We ran scalar-relativistic LDA on the technetium–osmium neutral-atom pair in isolation (lowest-energy electronic solution found, classical scattering integral over the repulsive part of the pair potential, energy as ECM) (remark: not checked against measurements) and found that its momentum-transfer cross section (at 100 eV) is 4.67 Å², its momentum-transfer cross section (at 300 eV) is 3.24 Å², its momentum-transfer cross section (at 1000 eV) is 1.95 Å² and its momentum-transfer cross section (at 3000 eV) is 1.10 Å².
We ran HSE06 on V_Ga–3H near the a-HfO2/a-InGa3Zn2O8 interface (3.0 angstroms inside the InGa3Zn2O8 (amorphous) from interface 1) (remark: one site in one model; a metastable level; includes a wider rearrangement of the stack; an unsure charge correction; this method missed its lab check) and found that its transition level above valence band of amorphous InGa3Zn2O8 (+3/+2) is 1.87 eV and its transition level above valence band of amorphous InGa3Zn2O8 (+2/0) is 1.44 eV.
When Si incorporated on the Zn sublattice in TeZn is calculated with DD-RSH-CAM (remark: spin-orbit coupling matters here, and is left out; a charge may not be stable), the transition level above valence band (+2/+1) is 1.18 eV, the transition level below conduction band (+2/+1) is 1.62 eV, the transition level above valence band (+1/0) is 1.19 eV and the transition level below conduction band (+1/0) is 1.61 eV.
When Cl transfer from TiCpCl3* to AlI2* to form TiCpCl2* and AlClI2* on Al-terminated Al3Ti(110) is calculated with r²SCAN+rVV10//rev-vdW-DF2 (remark: the same calculation in rev-vdW-DF2 missed its lab check; may include the slab's own magnetism; the program warned about an electronic state; the path may rise further; only an estimate, as no saddle converged), the activation barrier from the separately adsorbed reactants is 0.14 eV.
We ran r²SCAN ΔSCF on r²SCAN+rVV10 geometries on an N atom (bonded to 2 C, and to Ru of the surface) of intact adsorbed 1,2,4-triazole on Ru(0001) (clean surface) (surface concentration Γ = 0.99 nm⁻²) (remark: not checked against measurements) and found that its core-level N 1s binding-energy shift (relative to N bonded to 2 C in gaseous triazole, after adding the adsorbate-free surface's work function) is -1.56 eV, its initial-state part of the N 1s shift (relative to N bonded to 2 C in gaseous triazole, after adding the adsorbate-free surface's work function) is 1.99 eV and its final-state (screening) part of the N 1s shift (relative to N bonded to 2 C in gaseous triazole, after adding the adsorbate-free surface's work function) is -3.55 eV.
When NCO⁻ formation from gaseous PCl2(NCO) by electron-induced ion-pair dissociation, leaving PCl2⁺ is calculated with PBE0-D3(BJ)//ωB97X-D3(BJ) (remark: not checked against measurements), the thermochemical threshold energy at 0 K is 8.81 eV.
When GaCl3 on the hydroxylated (0001) face of alpha-phase Al2O3 bearing 15.3 bridging OH nm⁻² (associative (non-dissociative) adsorption at 0.73 nm⁻²) is calculated with r²SCAN+rVV10, the deformation energy of the surface is 0.74 eV, the deformation energy of the adsorbate is 0.84 eV, the interaction energy of the deformed adsorbate and surface is -3.72 eV, the nonlocal dispersion term of the adsorption energy is -0.39 eV, the zero-point energy change on adsorption is 0.03 eV and the highest harmonic wavenumber of the adsorbate is 389 cm-1.
When Zr incorporated on the Sn sublattice in tetragonal OSn is calculated with r²SCAN+rVV10, the distance from the Zr atom to its nearest neighbour, O (charge +1) is 2.07 Å and the displacement of the Zr atom from the lattice site (charge +1) is 0.19 Å.